{"compound": "Sr2NiPt", "space_group": "No. 38", "method": "r2SCAN", "R at λ = 450 nm [%]": 43, "R at λ = 550 nm [%]": 41, "R at λ = 633 nm [%]": 42, "R at λ = 650 nm [%]": 42}
{"compound": "NbCoNiRh", "space_group": "No. 47", "method": "r2SCAN", "interband ε2 at 3 eV": 31, "interband ε2 at 5 eV": 8.5}
{"compound": "BaPt3As3", "space_group": "No. 223", "method": "r2SCAN", "formation energy [eV/atom]": -0.7}
{"compound": "Ag3MnO4", "space_group": "No. 15", "method": "r²SCAN+U", "B0 [GPa]": 75}
{"compound": "Cu3(SeO3)2Cl2", "space_group": "P-1", "method": "r²SCAN+U", "copper 3d occupation number per atom": 9.2, "barycentre of the filled part of the Cu 3d band referenced to the valence band edge Ev [eV]": -3.49, "selenium 4p occupation number per atom": 2.1, "barycentre of the filled part of the Se 4p band referenced to the valence band edge Ev [eV]": -5.22, "chlorine 3p occupation number per atom": 5.6, "barycentre of the filled part of the Cl 3p band referenced to the valence band edge Ev [eV]": -1.48}
{"compound": "NaSrCeBr6", "space_group": "No. 163", "method": "r²SCAN+U", "main component Vzz of the EFG tensor at Na [×10²¹ V/m²]": 0.017, "EFG asymmetry parameter η at the Na site": 0.00, "magnitude of the Na quadrupole coupling constant [MHz]": 0.044, "highest Na NQR frequency [MHz]": 0.022, "main component Vzz of the EFG tensor at Sr [×10²¹ V/m²]": 0.44, "EFG asymmetry parameter η at the Sr site": 0.00}
{"compound": "CuPtSbO6", "space_group": "No. 15", "method": "r2SCAN", "site-averaged Cu spin moment (incl. induced contributions) [Bohr magnetons]": 0.91}
{"compound": "C15H15NO4S", "space_group": "No. 2", "method": "r²SCAN+rVV10 shifted to the HSE06 gap", "index of refraction at 55° to the b-axis for a wavelength of 589 nm": 1.69, "principal refractive index at 589 nm (29° from a)": 1.77, "index of refraction at 46° to the b-axis for a wavelength of 589 nm": 1.90}
{"compound": "TlCo2SbCl8", "space_group": "No. 12", "method": "r²SCAN+U+rVV10", "effective mass of holes in the b direction [m_0]": 3.5, "hole effective mass mh* at 6° to the [10−1] axis [m_0]": 4.3, "effective hole mass mh parallel to [101] [m_0]": 14}
{"compound": "ScRu2Sn", "space_group": "P4/mmm", "method": "r2SCAN", "remark": "metallic, and in good metals electrons carry most of the heat", "B/G ratio": 2.05, "longitudinal sound velocity [km s⁻¹]": 5.68, "shear-wave speed cs [km s⁻¹]": 3.09, "mean sound velocity vm [km s⁻¹]": 3.45, "Debye temperature [K]": 406, "minimum lattice thermal conductivity κ_min [W/mK]": 1.0}
{"compound": "Mg3Cu2", "space_group": "No. 127", "method": "r2SCAN", "remark": "metallic, and in good metals electrons carry most of the heat", "B/G ratio": 1.70, "longitudinal sound velocity [km s⁻¹]": 5.41, "shear-wave speed cs [km s⁻¹]": 3.10, "mean sound velocity vm [km s⁻¹]": 3.45, "Debye temperature [K]": 400, "minimum lattice thermal conductivity κ_min [W/mK]": 0.98}
{"compound": "V2W3Mo3", "space_group": "No. 71", "method": "r2SCAN", "main component Vzz of the EFG tensor at V [×10²¹ V/m²]": -0.75, "EFG asymmetry parameter η at the V site": 0.24, "magnitude of the V quadrupole coupling constant [MHz]": 0.941, "highest V NQR frequency [MHz]": 0.201}